Compound  Symmetry  Case  Functional  Result
Sn5SSe3Te  I4mm  -  HSE06  computed E_g 0.15 eV
AgAlO2  Pna21  +0.5% biaxial strain in the (001) plane  PBEsol  computed E_g (direct) 0.958 eV
arsenic dioxide (AsO2)  C2/c  -  evGW0@r2SCAN  computed E_g (direct) 4.168 eV
ordered CrBr3.5Cl0.5  Cm  using the Mo2Br7Cl cell parameters  r2SCAN+rVV10  largest atomic spin magnetic moment 2.807 Bohr magnetons